First-principles data

Calculations on AlAgNaF6 (space group C2, monoclinic) with r2SCAN meta-GGA yield a mean distance from the Na site to its 6 nearest neighbours of 2.359 Å.